Computed values

AlSc2YC in P4/mmm, neutral native Al interstitial, 30-atom cell, from the pure elements by r²SCAN → defect formation enthalpy ΔHf 1.31 eV
Ca2SiTe2Se2 in Cmmm by mBEEF → E_f -1.00 eV per atom
BaIrO3 in C2/c, La substituting for Ba (10-fold site), 1 in 6 by vdW-DF2 → electronic density of states near the Fermi level (within about 0.4 eV) 0.585 states/eV per atom
Ta4TiPt3 in Cmmm by MACE-MPA-0 (machine-learned potential) (remark: doubtful: it relaxed to a cell whose proportions differ from the given one's by over 8%) → isotropic shear modulus μ (Hill approximation) 49.72 GPa, Young's modulus (Voigt–Reuss–Hill average) 139.2 GPa, largest normal-mode wavenumber at the simulation cell's Brillouin-zone center 190.1 cm-1, formation energy referenced to the Cmmm phases of Ta5Pt3 and Ti5Pt3 5.769 meV per atom, Hill-averaged Poisson ratio 0.400, polycrystalline longitudinal sound velocity 4.184 km s⁻¹
Sn2Pb2SeTe2S in Pm by GGA-PBEsol → threshold energy for strong absorption (10 per micrometer) 0.896 eV, reflectance at 589 nm 65.86 %, index of refraction at 589 nm 4.825, extinction coefficient at 589 nm 4.754, index of refraction at 193 nm 1.230, extinction coefficient at 193 nm 1.824
Al2Ga4InAs7 in R3m by r²SCAN → lattice parameter a 4.052 Å, unit-cell parameter c 69.65 Å
VAg2LiS3Se in Cm by DFT-LDA → hole eff. mass (directional harmonic avg.) 0.667 m_e, formation energy referenced to the R3m phases of Ag3VS3Se and Li3VS3Se -12.52 meV per atom
MnFeRh4Al2 in P4/mmm by r²SCAN → electronic density of states near the Fermi level (within about 0.4 eV) 0.186 states/eV per atom, spin polarization P close to the Fermi level 50.79 %, maximum spin magnetic moment on a single atom 3.925 Bohr magnetons